[PET-OMAD-S (machine-learned potential)] ordered W0.5Mo0.5Si2 (P2): bulk modulus K = 208 GPa
[DFT (PBE)] HfZrO4 (Pc), at 7.5 GPa (remark: doubtful): hole effective mass (harmonic mean over directions) = 3.082 m_0
[PW91] Ga4NPAs2 (Amm2), Imm2 order with 50% unlike pairs (remark: doubtful: it includes the strain energy of another functional's geometry): ΔH_f = -0.17 eV atom⁻¹
[PET-OMat-S+D3(BJ) (machine-learned potential)] InGa2N3 (P3m1): elastic stiffness c44 = 71.35 GPa, Poisson's ratio ν_H in the Hill approximation = 0.268, theoretical Vickers hardness (H_v, empirical model) = 12.58 GPa, longitudinal sound speed in the polycrystalline material = 6.426 km/s, aggregate shear-wave velocity V_S = 3.619 km/s, θ_D^el = 511.2 K
[DFT (r2SCAN)] cobalt monoaluminide (R-3m) (remark: doubtful: it includes the strain energy of another functional's geometry): ΔH_f = -0.18 eV atom⁻¹; vs expt.: CoAl (Pm-3m): formation enthalpy -110 kJ/mol
[DFT (PBEsol)] Cu2InAlO4 (P-3m1), biaxially strained by +1.6% in the (0001) plane (remark: doubtful): hole effective mass (harmonic mean over directions) = 2.946 m_0
[DFT-LDA] WMo6 (Fmmm): computed band gap = 0.00 eV
[DFT (PBE)] KO3Br (R3m), under uniaxial strain of +1.6% in the [1-100] direction: density = 2.970 g/cc, nearest-neighbor distance averaged over all atoms = 1.930 Å, shortest Br nearest-neighbour distance = 1.691 Å, maximum distance from Br to its first-shell neighbors = 1.693 Å, average transverse strain = -0.489 %; vs expt.: unstrained KO3Br (R3m): density 3270 kg/m³ (291 K)